First-principles data

r²SCAN, with independent particles run on Hf2TaPt6 (Cmcm), gap: HSE06 finished: film thickness required to reach an optical density of 3 at 193 nm = 40 nm, refractive index n of the film at 193 nm = 1.65, imaginary refractive index k of the film at 193 nm = 2.69
DFT-r2SCAN run on LaAg3Zn2 (P6/mmm) finished: V/N = 20.0 Å^3/atom
derived from AMSET without the carriers' screening of phonons (r²SCAN's bands fitted to HSE06's, with spin-orbit coupling), and from the phonons' Boltzmann equation (r²SCAN+rVV10) run on WMoTe4 (P-6m2), temperature: 300 finished: n-type zT_max at 900 K with κ_lat extrapolated from 300 K = 0.8
r²SCAN+U run on Mg2FeSbO6 (R3) finished: bulk modulus B = 179 GPa
PBEsol+U+V run on Mo2O3 (R-3c), element: Mo finished: average linear-response Hubbard U = 4.56 eV, mean extended Hubbard parameter V for metal–ligand pairs (linear response) = 0.95 eV, d character of the VBM (PBEsol+U+V) = 63 %
DFT-r2SCAN run on Ti6CrFe14Si7 (R-3) finished: magnetization M = 0.00 μB per atom
DFT-PBEsol run on Ti2B2C (P6_3/mmc) finished: formation energy from the elements = -1.03 eV/atom
r²SCAN, from the elastic constants run on Ba2Re2O9 (Pnma) finished: polycrystalline P-wave velocity VP = 2.94 km s⁻¹, polycrystalline transverse sound velocity = 1.61 km s⁻¹, elastic Debye temperature = 205 K
HSE06+D3 run on 2H-MoS2, temperature: 300 finished: κL along the highest-κL direction (BTE, HSE06, 300 K) = 112.40 W/m-K, average isotopically pure lattice thermal conductivity at 300 K (BTE, HSE06) = 95.12 W/m-K, 4ph share of the total scattering rate of heat-carrying phonons at 300 K (HSE06 phonon BTE) = 2.2 %, κ-weighted median phonon MFP (HSE06, BTE, 300 K) = 161.0 nm, κph(300 K) along a from HSE06 Boltzmann transport calculations = 112.40 W/m-K, lattice thermal conductivity along the b axis at 300 K from the Boltzmann transport equation with HSE06 = 112.40 W/m-K [experimental value: thermal conductivity 50 W/(m K) (in the basal plane, bulk)]
r²SCAN+U run on Tl2PbVO4 (Pnma) finished: V/N = 20.7 Å^3/atom
r²SCAN+U run on LaFeGe2O7 (P2_1/c) finished: shear modulus G = 54 GPa, tensile modulus = 143 GPa
DFT-r2SCAN run on tetragonal Fe2B finished: formation energy from the elements = -0.24 eV/atom [experimental value: formation enthalpy -71.13 kJ/mol, or -0.2457 eV/atom (298 K)]
r²SCAN+rVV10 run on Li7Cu3AlGe4 (P-43m), (110) facet finished: specific surface energy = 1.12 J m⁻²
DFT-r2SCAN run on Sc3Al17N17 (P3m1) finished: V/N = 11.4 Å^3/atom
DFT-r2SCAN run on MnAg3 (Cmmm), (021) facet finished: specific surface energy = 1.11 J m⁻²
DFT-r2SCAN run on K3NaBaW3O12 (Ia-3) finished: V/N = 17.9 Å^3/atom
DFT-r2SCAN run on TiW5Ru3Sn (P4/nmm) finished: mass per unit volume = 14.89 g/cm3, atomization energy per atom = 6.84 eV/atom, electronic density of states at the Fermi level N(EF) = 0.575 per eV per atom
DFT-HSE06 run on LaAlN2 (Pna2_1) finished: theoretical lowest direct bandgap = 2.98 eV, theoretical band gap including spin-orbit coupling = 2.87 eV
r²SCAN+rVV10 run on Cs4CdTe3 (P2_13) finished: formation energy from the elements = -1.12 eV/atom
DFT-HSE06 run on K2BeSi4 (F-43m) finished: theoretical bandgap = 2.11 eV
r²SCAN, with HSE06's ε∞ run on Sr2Ru3O8 (C2/m) finished: low-frequency dielectric constant = 12.4
Boltzmann equation in r²SCAN+rVV10 run on MoB2Te4 (P-6m2), temperature: 300 finished: r²SCAN+rVV10 κl,avg at T = 300 K = 35.7 W/m-K, lattice thermal conductivity along the least conductive direction at 300 K (BTE, r2SCAN) = 1.32 W/m-K, κL,max/κL,min at 300 K (r2SCAN, BTE) = 40.13, mean phonon Γ/ω at 300 K (r2SCAN BTE) = 0.33 %, Wigner coherence term as a fraction of the total lattice thermal conductivity at 300 K (r2SCAN, Boltzmann transport) = 0.09 %
DFT-HSE06 run on Ba4In8Ge15 (R3) finished: theoretical bandgap = 0.89 eV
DD-r²SCANH with spin-orbit coupling run on Li2Ge2S5 (Pmm2) finished: theoretical bandgap = 2.84 eV